## trigonal Pt3S2Se6Zr (P3m1), neutral lithium interstitial, 36-atom cell
HSE06+D3(BJ) results
electronic density of states near the Fermi level (within about 0.4 eV): 0.218 states/eV per atom

## orthorhombic MoPdPt (Imm2), (010)-oriented surface, 9.8 Å film
r2SCAN+SOC results
remark: doubtful: it includes the strain energy of another functional's geometry
E_surf: 2.8 J/m2

## orthorhombic BaO8Si2U (Cmcm), gallium atom occupying a silicon lattice site, 1 in 4
DSH results
calculated widest DOS gap near the Fermi level E_F: 3.204 eV
calculated gap between the highest occupied and lowest unoccupied levels: 2.558 eV
net μ_spin per cell: 1 μ_B
highest spin magnetic moment among all atomic sites: 0.403 μ_B

## VCo2Ge (I4/mmm)
DFT-PBEsol results
net spin moment: 0.7 μ_B/atom

## cubic ORa (Fm-3m), (110)-oriented surface, 22.1 Å film
DFT-HSE06 results
E_surf: 0.7 J/m2

## cubic Co4CrGe4Mn7 (P-43m)
MS-PBEl results
remark: doubtful
net spin moment: 0.7 μ_B/atom

## cubic Eu2H6Ru (Fm-3m), (110)-oriented surface, 10.4 Å film
DFT-r2SCAN results
highest spin magnetic moment among all atomic sites: 6.569 μ_B

## tetragonal BiLa4Te7 (P-4m2), neutral tellurium vacancy (site 4 of 5), 24-atom cell
DFT-PBEsol results
electronic density of states near the Fermi level (within about 0.4 eV): 0.314 states/eV per atom

## monoclinic O6SrW2 (C2/m), (010)-oriented surface, 13.2 Å film
v2-sregTM results
VBM depth below vacuum: 6.0 eV

## tetragonal BaGa3Mn (P4/mmm), zinc atom occupying a gallium lattice site, 1 in 18
DFT-r2SCAN results
remark: doubtful: the k-mesh, or the interpolation on it, may be too coarse
unit-cell edge length a: 4.828 Å
cell parameter along the c axis: 4.836 Å

## Co3Cu2 (Cm)
BEEF-vdW results
electronic density of states near the Fermi level (within about 0.4 eV): 1.033 states/eV per atom
spin polarization near the Fermi level: -68.42 %
highest spin magnetic moment among all atomic sites: 1.639 μ_B

## Li4CuNBr2 (Immm), S substituting for Br, 1 in 10
r2SCAN+D3(BJ) results
substitution energy: 0.4 eV

## Sc3HfCu2 (P4mm), (110) surface, 4.5 Å film
DFT-HSE06 results
remark: doubtful: it includes the strain energy of another functional's geometry
E_surf: 1.3 J/m2

## rhombohedral In4Rh3 (R-3m), (10-11)-oriented surface, 11.5 Å film
SCAN+rVV10 results
vacuum work function: 4.3 eV

## monoclinic AlSb (Cm), (010)-oriented surface, 6.4 Å film
HISS results
vacuum work function: 4.1 eV
expt.: AlSb (zincblende, F-43m): work function = 4.86 eV

## monoclinic Mg3SeTe2 (Cc), (010)-oriented surface, 13.3 Å film
HSEsol results
calculated energy band gap: 3.2 eV

## WReTe4 (P-1), sheet, 1 layer
r2SCAN+D3(BJ) results
heat of formation: 0.0 eV/atom

## rhombohedral As2AuCs5 (R-3m), zinc atom occupying a gold lattice site, 1 in 4
DFT-r2SCAN results
unit-cell edge length a: 6.273 Å
cell parameter along the c axis: 28.40 Å
average distance from the impurity site to the 2 nearest atoms: 2.323 Å
ΔV_atom/V_atom: 0.210 %

## ε-In2S3
optPBE-vdW results
remark: doubtful: the gap is so narrow that the bands may be crossed or inverted
calculated smallest valence-to-conduction band gap at the same k-point: 0.341 eV
expt.: In2S3 (β, I41/amd): smallest direct gap = 2.03 eV (300 K, optical)

## tetragonal Mg5STe4 (I-4m2), (100)-oriented surface, 6.7 Å film
DFT-r2SCAN results
remark: doubtful: the cells may differ in a second way, such as a distortion that only some of them made, so their differences needn't come from the stated change
VBM depth below vacuum: 5.7 eV

## monoclinic As3B2In2Sb (Cm), (010)-oriented surface, 3.7 Å film
DFT-HSE06 results
electron affinity (EA): 3.8 eV

## tetragonal CuSn4 (P4/nbm), (101)-oriented surface, 6.4 Å film
DFT (LDA) results
vacuum work function: 4.3 eV

## tetragonal Cl4Cs2F2Se (I4/mmm), neutral cesium vacancy, 36-atom cell, from the pure elements
DFT-HSE06 results
remark: doubtful: it includes the strain energy of another functional's geometry
defect formation enthalpy ΔH_f: 5.4 eV

## MgSc3In2 (P-3m1)
r2SCAN+D3(BJ) results
average volume per atom: 22 A^3/atom